Calculated properties

According to r2SCAN, NaTe2O6 (space group C2/m) has a net magnetization of 0.00 Bohr magnetons per atom.